orthorhombic GdFeSb₃ (Pbcm, #57) by r2SCAN+DMFT at 600 K with a fixed double counting => magnetic ions' share of the states at the poorer edge of the gap by DMFT, taken as 0 if there is no gap or a wide band sets it 0.00 %, mean lasting moment of the Fe atoms by DMFT 0.68 μB
tetragonal Hf₂Co (310) (I4/mcm, #140) by r²SCAN => surface energy 2.14 J/m²